Calculated properties

vdW-DF3-opt1 run on TiMo5Ir2 (P-4m2) (remark: doubtful: it includes the strain energy of another functional's geometry) finished: formation energy from the elements = -0.24 eV/atom
hybrid DFT (HSE06) run on BeHg₂Se₂Te (#156) finished: formation energy from the elements = -0.38 eV/atom
optPBE-vdW run on PtSeO₄ (#63) finished: formation energy from the elements = -0.66 eV/atom
DFT (PBEsol) run on TiCu3Al (Cmcm) finished: formation energy from the elements = -0.25 eV/atom
r²SCAN-L run on Sc5Ag4Cd (P4/mmm) finished: formation energy from the elements = -0.22 eV/atom
PET-OMAD-S (machine-learned potential) run on SnSTe (#156) (remark: doubtful: it includes the strain energy of another functional's geometry) finished: formation energy from the elements = -0.19 eV/atom
MACE-MPA-0 (machine-learned potential) run on SnSi₅ (#42) finished: formation energy from the elements = 0.17 eV/atom
DFT-LDA run on Sc₂PbSb (#63) (remark: doubtful: it includes the strain energy of another functional's geometry) finished: formation energy from the elements = -0.72 eV/atom
rVV10 run on GaBi₄Se₇ (#164) finished: formation energy from the elements = -0.36 eV/atom
DFT (PBEsol) run on CdMgSeTe (#31) finished: formation energy from the elements = -0.76 eV/atom
DFT (PBEsol) run on MnPd₂Al₄ (#166), FM state finished: formation energy from the elements = -0.60 eV/atom
r²SCAN+rVV10 run on CsRbBr₂I₄ (#166) finished: formation energy from the elements = -1.16 eV/atom
PET-OMat-S (machine-learned potential) run on Sr₂AgSn (#11) finished: formation energy from the elements = -0.48 eV/atom
DFT-LDA run on RbZnCO3F (P-6m2) (remark: doubtful: it includes the strain energy of another functional's geometry) finished: formation energy from the elements = -1.83 eV/atom
DFT (r2SCAN) run on In₅N₂As₃ (#160) finished: formation energy from the elements = -0.06 eV/atom
DFT-LDA run on In₄Ga₃AlP₈ (#115) (remark: doubtful: it includes the strain energy of another functional's geometry) finished: formation energy from the elements = -0.31 eV/atom
PET-OMat-S (machine-learned potential) run on Hf₂Ti₂SSe₇ (#156) (remark: doubtful: it includes the strain energy of another functional's geometry) finished: formation energy from the elements = -1.23 eV/atom
DFT-LDA run on Bi₄SnSe₄ (#12) (remark: doubtful: it includes the strain energy of another functional's geometry) finished: formation energy from the elements = -0.23 eV/atom
DFT (PBEsol) run on Ti₂Ta₃Nb₃ (#71) finished: formation energy from the elements = 0.02 eV/atom
DFT (r2SCAN) run on Cu2SiTe4 (I-42m) finished: formation energy from the elements = -0.07 eV/atom
r²SCAN+D3(BJ) run on Al₃Se₂S (#156) finished: formation energy from the elements = -0.88 eV/atom
DFT (r2SCAN) run on NiPtSi₂ (#31) finished: formation energy from the elements = -0.57 eV/atom
revTPSS run on ZnCdSn₂O₆ (#146) (remark: doubtful: it includes the strain energy of another functional's geometry) finished: formation energy from the elements = -1.55 eV/atom
hybrid DFT (HSE06) run on WN₂ (#166) finished: formation energy from the elements = 0.49 eV/atom
rev-vdW-DF2 run on Sr₂MgGeN (#11) (remark: doubtful: it includes the strain energy of another functional's geometry) finished: formation energy from the elements = -0.64 eV/atom
MS0 run on NbWCo9Cu (R3m) (remark: doubtful: it includes the strain energy of another functional's geometry) finished: formation energy from the elements = -0.06 eV/atom
DFT (r2SCAN) run on Cu₂CaSiS₃Se (#8) finished: formation energy from the elements = -0.96 eV/atom
PET-OMat-S (machine-learned potential) run on Cu₃NbSe₄ (#121) finished: formation energy from the elements = -0.35 eV/atom
hybrid DFT (HSE06) run on Fe₂Pd₃Ni₃ (#47) (remark: doubtful: it relaxed to a cell whose proportions differ from the given one's by over 8%) finished: formation energy from the elements = -0.33 eV/atom
DFT (PBEsol) run on Ga2CrTeO8 (Cmmm) finished: formation energy from the elements = -1.66 eV/atom
MACE-MPA-0 (machine-learned potential) run on RbNbO₃ (#160) finished: formation energy from the elements = -2.52 eV/atom
RPA@r²SCAN run on NaLaRuH₆ (#216) (remark: doubtful: it includes the strain energy of another functional's geometry) finished: formation energy from the elements = -0.50 eV/atom